Simulation summary

1. Ag2GeTe3 (space group Cc), Ga dopant on a Ge site, 1/6 substitution: MACE-MPA-0+D3(BJ) (machine-learned potential) substitution energy -0.71 eV
2. β-Al2TiO5 (space group Cmcm), Fe substituting for Al, 1 in 12: DFT-r2SCAN net spin moment of the cell 5 μB, largest spin moment on one atom 3.959 μB
3. MgZn4Se5 (space group I-4), neutral native Se interstitial, vs. pure elements, 30 atoms/cell: DFT-PBEsol formation energy 1.74 eV
4. Sc2S2Te (space group Immm), (010) facet, t_film = 10.1 Å: DFT-HSE06 theoretical band gap 2.12 eV
5. NbW3S8 (space group R-3m): r²SCAN+D3(BJ) (remark: doubtful: the cell and its end members may not have kept one structure) energy of mixing from NbS2 and WS2 in the R-3m structure -8.131 meV/atom
6. W2SSe3 (space group P3m1), neutral W vacancy (site 1 of 4), 48-atom cell, from the pure elements: PET-OMat-S (machine-learned potential) (remark: doubtful: it includes the strain energy of another functional's geometry) formation energy 4.16 eV
7. Y3PtGa3 (space group P-1), neutral H in an interstitial position, 28-atom simulation cell: DFT-HSE06 density of states within about 0.4 eV of the Fermi level 0.433 states/eV per atom
8. K2Na3LiNi2O4 (space group C222): DFT-r2SCAN (remark: doubtful: the average over energy may be far from the value at the Fermi level itself, and can even change the other way) density of states within about 0.4 eV of the Fermi level 0.448 states/eV per atom
9. Ruddlesden–Popper Sr3V2O7, Br dopant on an O site (site 2 of 3), 1/28 substitution: DFT-HSE06 (remark: doubtful: the cells may be in different spin or electronic states, so their differences needn't come from the stated change) density of states within about 0.4 eV of the Fermi level 0.001 states/eV per atom
10. Ta4RhCo (space group P4/mcc), Al dopant on a Co site, 1/4 substitution: DFT-r2SCAN substitution energy 0.55 eV
11. MoCu3Se4 (space group P-43m): optB88-vdW density of states within about 0.4 eV of the Fermi level 0.768 states/eV per atom
12. Fe3Co5 (space group P4mm), Ga dopant on a Co site (site 1 of 5), 1/20 substitution: DFT-PBEsol substitution energy -0.53 eV